Computed values

1. Sn2SSe [Imma]: PET-OMat-S (machine-learned potential) energy relative to the R-3m order 4.844 meV/atom
2. B2 CoAl [Pm-3m]: MACE-MPA-0 (machine-learned potential) energy relative to the R-3m order -348.2 meV/atom
3. KBiS2 (potassium bismuth sulfide) [R-3m, No. 166], P2/m order with 50% unlike pairs: r²SCAN energy relative to the R-3m order 0.000 meV/atom
4. CoNi [Imma, No. 74]: MEAM (force field) energy relative to the R-3m order 3.511 meV/atom
5. ScGaN2 [P4/mmm]: PBE0 (remark: doubtful: it includes the strain energy of another functional's geometry) energy relative to the R-3m order 59.13 meV/atom
6. MgAl [Imma]: GGA-PBE (remark: doubtful) energy relative to the R-3m order -13.48 meV/atom
7. NiFe [Fd-3m, No. 227]: SevenNet-0 (machine-learned potential) energy relative to the R-3m order -4.487 meV/atom
8. MgZnO2 [Imma]: MACE-MPA-0 (machine-learned potential) energy relative to the R-3m order -3.965 meV/atom
9. ordered PbS0.5Se0.5 [Fd-3m, No. 227]: GGA-PBEsol energy relative to the R-3m order -0.012 meV/atom
10. CoCu [Imma, No. 74]: GGA-PBEsol (remark: doubtful) energy relative to the R-3m order 14.76 meV/atom
11. ordered Sn0.5Ge0.5Te [P4/mmm, No. 123]: PET-OMAD-S (machine-learned potential) energy relative to the R-3m order 22.91 meV/atom
12. CaMg [R-3m, No. 166], C2/m order: GGA-PBEsol (remark: doubtful: it includes the strain energy of another functional's geometry) energy relative to the R-3m order -0.018 meV/atom
13. LiGaO2 (lithium gallate) [Imma, No. 74]: GGA-PBEsol energy relative to the R-3m order 96.37 meV/atom
14. ScInN2 [Imma]: r²SCAN energy relative to the R-3m order 14.62 meV/atom
15. Zr2CN [Imma, No. 74]: PET-OMAD-S (machine-learned potential) energy relative to the R-3m order 2.030 meV/atom
16. L10 PdNi [P4/mmm]: EAM (force field) energy relative to the R-3m order -17.11 meV/atom
17. TlIn [P4/mmm, No. 123]: PET-MAD-S 1.6 (machine-learned potential) energy relative to the R-3m order -2.358 meV/atom
18. ordered Ta0.5Nb0.5C [Imma, No. 74]: GGA-PBE energy relative to the R-3m order 1.038 meV/atom
19. ordered PbSe0.5Te0.5 [Imma, No. 74]: GGA-PBEsol energy relative to the R-3m order 13.87 meV/atom
20. NaBiSe2 [Fd-3m, No. 227]: PBE+D3 energy relative to the R-3m order 0.540 meV/atom
21. HfWC2 [Imma, No. 74]: GGA-PBE (remark: doubtful) energy relative to the R-3m order 48.74 meV/atom
22. RhCo [Fd-3m]: DFT-LDA (remark: doubtful) energy relative to the R-3m order 7.780 meV/atom
23. PtAu [Fd-3m, No. 227]: GGA-PBE (remark: doubtful: it includes the strain energy of another functional's geometry) energy relative to the R-3m order 1.540 meV/atom
24. VNbC2 [Fd-3m, No. 227]: MS2 (remark: doubtful: it includes the strain energy of another functional's geometry) energy relative to the R-3m order 0.703 meV/atom
25. TiTaC2 [P4/mmm, No. 123]: RPBE (remark: doubtful: it includes the strain energy of another functional's geometry) energy relative to the R-3m order -9.734 meV/atom
26. HfNbC2 [Fd-3m, No. 227]: BLYP (remark: doubtful: it includes the strain energy of another functional's geometry) energy relative to the R-3m order -0.616 meV/atom
27. TiNbC2 [P4/mmm, No. 123]: GGA-PBE (remark: doubtful: it includes the strain energy of another functional's geometry) energy relative to the R-3m order 0.049 meV/atom
28. AlCu [Fd-3m, No. 227]: PET-MAD-S 1.6 (machine-learned potential) energy relative to the R-3m order 43.12 meV/atom
29. ordered Sr0.5Ca0.5F2 [P4/mmm, No. 123]: GGA-PBEsol energy relative to the R-3m order 1.091 meV/atom
30. BaSrF4 [P4/mmm]: SevenNet-0+D3(BJ) (machine-learned potential) energy relative to the R-3m order -0.702 meV/atom
31. L10 AuAg [P4/mmm]: PET-OMat-S (machine-learned potential) energy relative to the R-3m order -23.12 meV/atom
32. ordered Hf0.5Zr0.5C [Imma, No. 74]: revPBE (remark: doubtful: it includes the strain energy of another functional's geometry) energy relative to the R-3m order 0.125 meV/atom